Computed values

formula, system, functional, remark, result
amorphous InGaZnO4 of low density (5.53 g/cm³), "Zn atom (bonded to 4 O at 1.97 to 2.02 Å), defect-free, quenched sample 7", r²SCAN with semicore states, such values missed their lab check; a learned potential made the glass, QCC C_Q for Zn-67 9.7 MHz
amorphous In-Zn oxide (In:Zn = 1:3), "Zn atom (bonded to 4 O at 1.92 to 1.99 Å), defect-free, quenched sample 1", LAK on r²SCAN geometries, such values missed their lab check; a learned potential made the glass, QCC C_Q for Zn-67 19.7 MHz
amorphous gallium zinc oxide with an atomic Ga:Zn ratio of 1:2, "Zn atom (bonded to 5 O; 2.59 Å from the defect) at an O vacancy (charge +2; the missing O was bonded to 4 Zn; nearest metals Zn at 2.2 Å, Zn at 2.6 Å, Zn at 3.0 Å, Ga at 3.1 Å and Zn at 3.2 Å)", HSE06 on r²SCAN geometries, such values missed their lab check; a learned potential made the glass, QCC C_Q for Zn-67 23.5 MHz
a-InGaZnO (In:Ga:Zn = 2:1:1), "Zn atom (bonded to 4 O at 1.96 to 2.12 Å), no defects, quench #6", LAK on r²SCAN geometries, such values missed their lab check; a learned potential made the glass, QCC C_Q for Zn-67 -24.5 MHz
a-InGaZnO (In:Ga:Zn = 1:1:2), "Zn atom (bonded to 4 O at 1.95 to 2.04 Å), no defects, quench #4", HSE06 on r²SCAN geometries, such values missed their lab check; a learned potential made the glass, QCC C_Q for Zn-67 17.8 MHz
amorphous indium zinc oxide with an atomic In:Zn ratio of 1:5, "Zn atom (bonded to 4 O at 1.92 to 2.06 Å) (the higher in coupling of 2 such), no defects, quench #1", r2SCAN meta-GGA, such values missed their lab check; a learned potential made the glass, QCC C_Q for Zn-67 26.4 MHz; EFG asymmetry parameter η 0.71
a-InGaZnO (In:Ga:Zn = 1:4:1), "Zn atom (bonded to 5 O; 3.47 Å from the defect) at an O vacancy (charge 0; the missing O was bonded to 3 Ga; nearest metals Ga at 1.5 Å, Ga at 1.7 Å, Ga at 2.3 Å, Ga at 3.1 Å and Zn at 3.1 Å)", HSE06 on r²SCAN geometries, such values missed their lab check; a learned potential made the glass, QCC C_Q for Zn-67 -15.9 MHz
a-InGaZnO (In:Ga:Zn = 3:1:2), "Zn atom (bonded to 4 O at 1.90 to 1.99 Å), no defects, quench #6", r2SCAN meta-GGA, "such values missed their lab check; a learned potential made the glass; the sign means little, as η is near 1", QCC C_Q for Zn-67 -15.3 MHz; EFG asymmetry parameter η 1
amorphous indium zinc oxide with an atomic In:Zn ratio of 5:1, "Zn atom (bonded to 4 O at 1.93 to 2.07 Å), no defects, quench #2", r2SCAN meta-GGA, "such values missed their lab check; a learned potential made the glass; the sign means little, as η is near 1", QCC C_Q for Zn-67 19.1 MHz; EFG asymmetry parameter η 0.92
amorphous In-Ga-Zn oxide (In:Ga:Zn = 2:1:3), "Zn atom (bonded to 4 O; 3.72 Å from the defect) at interstitial H (charge +1; as a hydroxyl; nearest metals Zn at 2.4 Å, Zn at 2.4 Å, In at 2.7 Å, In at 2.8 Å and In at 2.8 Å)", LAK on r²SCAN geometries, such values missed their lab check; a learned potential made the glass, QCC C_Q for Zn-67 -20.3 MHz
a-InGaZnO (In:Ga:Zn = 1:3:6), "Zn atom (bonded to 4 O; 3.62 Å from the defect) (the lower in coupling of 2 such) at interstitial H (charge +1; as a hydroxyl; nearest metals Zn at 2.2 Å, Zn at 2.4 Å, Zn at 2.4 Å, Ga at 2.6 Å and Zn at 2.8 Å)", r2SCAN meta-GGA, "such values missed their lab check; a learned potential made the glass; includes a lasting rearrangement of the glass; the sign means little, as η is near 1", QCC C_Q for Zn-67 25.8 MHz; EFG asymmetry parameter η 0.92
amorphous In-Ga-Zn oxide (In:Ga:Zn = 1:1:4), "Zn atom (bonded to 4 O; 2.65 Å from the defect) at interstitial H (charge +1; as a hydroxyl; nearest metals In at 2.5 Å, Zn at 2.5 Å, Zn at 2.5 Å, Zn at 2.7 Å and In at 2.8 Å)", HSE06 on r²SCAN geometries, such values missed their lab check; a learned potential made the glass; includes a lasting rearrangement of the glass, QCC C_Q for Zn-67 22.5 MHz